Crystal & Space group & Case & Method & Remark & Result \\
\hline
HCN(ads) → CN(ads) + H(ads) on TiSi(210) (Si termination, b < c < a setting) & - & - & optB88-vdW//rev-vdW-DF2 & not checked against measurements & reaction energy (each species adsorbed separately) 0.29 eV \\
a-HfO$_{2}$/a-In$_{2}$O$_{3}$ interface with a nearby oxygen vacancy & - & 6.5 Å into the amorphous In2O3 from interface 2, total charge 0, reaction: the O vacancy + H2 → 2 H on its cations & r²SCAN+rVV10 & one path at one site in one model; not checked against measurements & forward barrier 0.46 eV; reverse barrier 0.75 eV; reaction energy (final less initial state) -0.29 eV \\
c-Si & - & interstitial Mn atom ($\mathrm{Mn_{i}}$), charge +1, spin 2, about C3v symmetry, nucleus: Si with 4 Si at 2.36 to 2.41 Å and 1 Mn at 2.73 Å, 2.73 Å from the atom with the most spin, mean of 3 alike & DD-PBE0 on HSE06 geometries & the isotropic part lacks core polarization & isotropic ²⁹Si hyperfine coupling a -3.11 MHz; axial ²⁹Si hyperfine coupling b (A∥ = a + 2b) -1.81 MHz \\
α-cristobalite SiO2(101) with 4.9 single silanols per nm² & - & band of the symmetric C-H stretch of CH3 bonded to N (2 modes per cell) at the reacting site after the step O-Hf(C5H5)(NMe2)2* → O-HfH(C5H5)(NMe2)* + MeN=CH2 (earlier: HfCp(NMe2)3 binds at O-H and loses NMe2 as HNMe2), 1.6 nm² cell & r²SCAN+rVV10 & such values missed their lab check in r2SCAN+rVV10; the product may have lower forms & harmonic wavenumber (intensity-weighted mean) 2960 cm-1; anharmonic wavenumber (Morse estimate) 2827 cm-1; harmonic wavenumber with D in place of H 2126 cm-1 \\
α-Al$_{2}$O$_{3}$ & R-3c & Hg-for-Al substitution ($\mathrm{Hg_{Al}}$), charge -1, atom: O with 3 Al at 1.80 to 1.91 Å, 2.5 Å from the defect & PBEsol ΔSCF on r²SCAN geometries & such values missed their lab check & core-level O 1s binding-energy shift (relative to the perfect crystal) -1.18 eV \\
S substituting for one Cu atom at a depth of 2.1 Å in Cu(111) & - & - & RPBE on rescaled rev-vdW-DF2 geometries & the same calculation in rev-vdW-DF2 missed its lab check on pure metals & substitution energy (S taken from gaseous H2S minus H2, Cu returned to solid Cu) 1.03 eV; segregation energy (from the like site 4.1 Å deep, negative if this site is favored) -0.07 eV \\
gaseous HCHO⁺ & - & doublet, cation of: formaldehyde & ωB97X-D3(BJ) & - & C-O distance 1.190 Å; C-H distance (center to ligand) 1.118 Å; H-C-H angle 121 degrees; H-C-O angle 120 degrees \\
cubic Y$_{2}$O$_{3}$ & - & atom: Y with 6 O at 2.25 to 2.33 Å & r²SCAN ΔSCF & such values missed their lab check & core-level Y 3d binding-energy shift (relative to the mean over Y's sites in the perfect crystal) -0.03 eV \\
Al_ad on fcc Al(110) & - & bulk-terminated surface & r²SCAN & not checked against measurements; this ideal face wouldn't be stable in equilibrium & Vineyard attempt frequency (along [-110]) 5.2 THz; magnitude of the saddle's imaginary frequency (along [-110]) 2.1 THz \\
hydroxylated m-HfO$_{2}$(-111) with 2.3 terminal and 2.3 bridging OH groups per nm² & - & band of the O-H stretch of hydrogen-bonded OH bonded to two Hf (the higher in wavenumber of 2 such; one mode per cell) at the reacting site after the step O-H* + HfI4 → O-HfI3* + HI, simulation cell of 1.3 nm² & r²SCAN+rVV10 & the product may have lower forms & mean length of the stretching bonds 0.976 Å; Cartesian force constant between the bond's two atoms (along the bond) 43.2 eV/Å²; hydrogen-bond length from H to O 2.13 Å \\
surface reaction CNH$_{2}$_ads → CNH_ads + H_ads on single-crystal Ru(0001) & - & - & rev-vdW-DF2 & this method missed its lab check & activation barrier from the adsorbed reactant 1.20 eV \\
the gas-phase reaction RhCp(CO)2 → Rh(CO)2 + Cp & - & - & a collision-limit estimate on CCSD(T)//PBE0-D3(BJ) & not checked against measurements & log10 of an upper bound on the high-pressure rate constant in s⁻¹ (200 °C) -23.1; log10 of an upper bound on the high-pressure rate constant in s⁻¹ (300 °C) -15.5; log10 of an upper bound on the high-pressure rate constant in s⁻¹ (400 °C) -10.1 \\
amorphous-phase InGaZnO$_{4}$ & - & O atom (neighbours Ga at 1.86 Å (which has 4 O), Zn at 1.99 Å (4 O), In at 2.14 Å (6 O); 2.71 Å from the defect) at an O vacancy (charge 0; the missing O was bonded to 3 In and 1 Zn; nearest metals In at 1.5 Å, In at 2.0 Å, In at 2.4 Å, Zn at 2.5 Å and Zn at 3.1 Å) & HSE06 ΔSCF on r²SCAN geometries & not checked against measurements; a learned potential made the glass & core-level O 1s binding-energy shift (relative to its element's mean in the defect-free film) 0.11 eV \\
polar orthorhombic (Pca21) HfO2 with La on 6.25% of the cation sites, compensating vacancies on 1.56% of the O sites and uncompensated vacancies on 1.56% of the O sites & - & stress-free, one quasi-random Hf30La2O62 cell & r²SCAN+rVV10 & not checked against measurements & mean static permittivity (at fixed strain) 22.4; mean optical permittivity 5.13; static permittivity along the long axis a (at fixed strain) 19.9; static permittivity along b (at fixed strain) 23.6; static permittivity along the polar axis c (at fixed strain) 23.6 \\
substrate-free ZrO$_{2}$ film with a thickness of 2 cation layers, cut parallel to the (001) plane of the polar Pca21 crystal & - & P ∥ c, OH⁻(ads) on the P+ face and H⁺(ads) on the P− face, 1 of each per 27 Å² cell & HSE06 on r²SCAN+rVV10 geometries & not checked against measurements; it may have no barrier to the lower form; sensitive to the arrangement of H; only metastable; the k-mesh can miss a band edge & electron affinity (from the bulk band edge, polarization's positive face) 2.15 eV; electron affinity (from the bulk band edge, polarization's negative face) 1.87 eV \\
removal of one fluorine atom from an isolated XeF$_{2}$ molecule to leave XeF & - & - & r²SCAN-D4//ωB97X-D3(BJ) & not checked against measurements & bond dissociation energy at 0 K 2.33 eV \\